Compound, Symmetry, Case, Method, Surface energy per unit area [J m-2]
ordered NaBr₀.₅Cl₀.₅(110) surface, #123, slab thickness = 11.5 Å, GGA-PBEsol, 0.14